Calculated properties

At the r2SCAN level, Nb3Cu2As4 (R3m) shows a net magnetic moment μ of 0.00 μB per atom.
At the r2SCAN level, Gd2Os3Ir6B6 (P6/mmm) (remark: the magnetic order is undecided) shows a net magnetic moment μ of 0.76 μB per atom.
According to r²SCAN+rVV10, Ca2C6S (R-3m, No. 166) has a net magnetic moment μ of 0.00 μB per atom.
At the r²SCAN+U+rVV10 level, NiSi(OH)6 (R3, No. 146) (remark: the magnetic order is undecided) shows a net magnetic moment μ of 0.14 μB per atom.
According to PBE, RbOH·H2O (Cmc21, No. 36) has a net magnetic moment μ of 0.00 μB per atom.
At the r2SCAN level, KAuSe2 (P2/m, No. 10) shows a net magnetic moment μ of 0.00 μB per atom.
At the PBE level, K4MnSbCl3 (P4/nmm, No. 129) shows a net magnetic moment μ of 0.00 μB per atom.
At the r²SCAN+rVV10 level, Be2As2O7 (Imm2, No. 44) shows a net magnetic moment μ of 0.00 μB per atom.
According to r2SCAN, Rb3SbS4 (Cmc21) has a net magnetic moment μ of 0.00 μB per atom.
At the r2SCAN level, AgMgPtO4 (Imma, No. 74) shows a net magnetic moment μ of 0.00 μB per atom.
According to r²SCAN+rVV10, AlSeCl (P21/c, No. 14) has a net magnetic moment μ of 0.00 μB per atom.
According to r²SCAN+U, Ca4MnO5 (Cm, No. 8) has a net magnetic moment μ of 0.00 μB per atom.
At the r²SCAN+rVV10 level, AlIrS3 (R3c, No. 161) shows a net magnetic moment μ of 0.00 μB per atom.
According to HSEsol, B1 BaTe has a net magnetic moment μ of 0.00 μB per atom.
According to HSE06, NaSb (P21/c, No. 14) has a net magnetic moment μ of 0.00 μB per atom.
According to r2SCAN, ZrTcSi (P-62m, No. 189) has a net magnetic moment μ of 0.00 μB per atom.
At the PBE level, scheelite-type CaMoO4 (I41/a) shows a net magnetic moment μ of 0.00 μB per atom.
At the r2SCAN level, Ba2ScPaO6 (Fm-3m, No. 225) shows a net magnetic moment μ of 0.00 μB per atom.
At the r²SCAN+rVV10 level, Cs2Se (Fdd2, No. 43) shows a net magnetic moment μ of 0.00 μB per atom.
According to HSE06, LiCaAlF6 (P312) has a net magnetic moment μ of 0.00 μB per atom.
At the r2SCAN level, rock-salt NpO (Fm-3m) shows a net magnetic moment μ of 0.00 μB per atom.
According to r²SCAN+rVV10, BiHgO2Br (C2/c) has a net magnetic moment μ of 0.00 μB per atom.
According to HSE06, Ba2MnIF5 (C2/m, No. 12) has a net magnetic moment μ of 0.00 μB per atom.
At the r2SCAN level, Ca2CuO2F2 (I4/mmm, No. 139) shows a net magnetic moment μ of 0.00 μB per atom.
According to r2SCAN, cubic perovskite KBeH3 has a net magnetic moment μ of 0.00 μB per atom.
According to HSE06, CuBe2AlSe4 (Pc, No. 7) has a net magnetic moment μ of 0.00 μB per atom.
At the rev-vdW-DF2 level, CsTl4I5 (P4/mmm, No. 123) shows a net magnetic moment μ of 0.00 μB per atom.
According to r2SCAN, BaCdTl (P-62m, No. 189) has a net magnetic moment μ of 0.00 μB per atom.
According to PBE, Ca2Hf3Zr2O12 (P-1) has a net magnetic moment μ of 0.00 μB per atom.
At the PBE level, LuPt2Sn (P63/mmc, No. 194) shows a net magnetic moment μ of 0.00 μB per atom.
At the r²SCAN+U+rVV10 level, VF4 (Fdd2, No. 43) shows a net magnetic moment μ of 0.20 μB per atom.
According to r²SCAN+D3, ScSb3F12 (Cm, No. 8) has a net magnetic moment μ of 0.00 μB per atom.